formula & symmetry & case & method & Ir isomer shift relative to Ir metal [mm/s] \\
\hline
ScNiRhIr & Pmmm, No. 47 & Ir-193 Moessbauer spectrometry & r2SCAN & 1.09 \\